{"compound": "amorphous InGaZnO4 (cooled at 3 K/ps)", "system": "Zn atom (bonded to 4 O; 3.59 Å from the defect) at an O vacancy holding two H (charge +2; as one H on metal and a hydroxyl; the missing O was bonded to 3 Ga; nearest metals Ga at 1.6 Å, Ga at 2.1 Å, Ga at 2.7 Å, Ga at 2.9 Å and In at 3.4 Å)", "method": "HSE06 on r2SCAN geometries", "remark": "such values missed their lab check; a learned potential made the glass; includes a lasting rearrangement of the glass", "quadrupole coupling C_Q of ⁶⁷Zn [MHz]": 13.9}